Calculated properties

β-Si3N4(0001) surface with OH and NH densities of 6.0 and 6.0 nm⁻², respectively, bis(ethylcyclopentadienyl)ruthenium adsorbed on a full inhibitor layer of bis(dimethylamino)dimethylsilane (bound by SiMe2(NMe2)2 + H* → SiC4H12N* + C2H7N; 2.0 per nm²), 1.50 nm² supercell | HSE06-D3(BJ)//r2SCAN+rVV10 (remark: not checked against measurements; the slab has a lower form) | molecular adsorption energy (negative if bound) -0.67 eV
amorphous SiO2 with 4.1 OH per nm², TaCl5 adsorbed, 1.45 nm² cell | rev-vdW-DF2//r2SCAN+rVV10 (remark: not checked against measurements; one patch of a glass that a learned potential made; the slab has a lower form) | molecular adsorption energy (negative if bound) -1.00 eV
W(110) (clean surface), MoF6 adsorbed on a full inhibitor layer of pyridine (bound by pyridine → C5H4N* + ½ H2; 4.7 per nm²), 1.48 nm² supercell | optB88-vdW//r2SCAN+rVV10 (remark: not checked against measurements; the adsorbed precursor is ionized, so this holds only at about one per cell) | molecular adsorption energy (negative if bound) -2.03 eV
Cu2O(100) slab with 5.6 bridge-bonded OH per nm² (native Cu oxide model), tricarbonyl(trimethylenemethane)ruthenium adsorbed, 1.43 nm² supercell | rev-vdW-DF2//r2SCAN+rVV10 (remark: not checked against measurements) | molecular adsorption energy (negative if bound) -0.56 eV